Q: What does DFT-r2SCAN give for NiAcC2 in Amm2?
A: The G is 76 GPa and the elastic modulus (E) is 191 GPa.

Task: estimate the DFT-HSE06 result for BSCl in P3m1.
Answer: calculated min. direct gap 4.60 eV

Q: What does DFT-HSE06 give for LaOSe in P2_1/c?
A: The calculated bandgap energy is 1.6 eV.

Task: estimate the DFT-HSE06 result for MoBi23As8Te24 in P1.
Answer: calculated bandgap energy 0.3 eV